F-atom adlayer on PtSi(011) (Si-terminated), b < a < c setting, 10.1 F/nm² / RPBE on rescaled rev-vdW-DF2 geometries (remark: the same calculation in rev-vdW-DF2 missed its lab check on pure metals; the layer reconstructs the surface, and other reconstructions may be lower; metastable, as a structure with a displaced host atom lies lower) / mean adsorption energy per F atom (F taken from gaseous HF minus ½ H2, negative if exothermic): -1.03 eV
atomic F adlayer on the Ni/Si-terminated NiSi(010) surface, b < a < c setting, 10.4 F/nm² / BEEF-vdW on rescaled rev-vdW-DF2 geometries (remark: the same calculation in rev-vdW-DF2 missed its lab check on pure metals; metastable, as a structure with a displaced host atom lies lower) / mean adsorption energy per F atom (F taken from gaseous HF minus ½ H2, negative if exothermic): -1.19 eV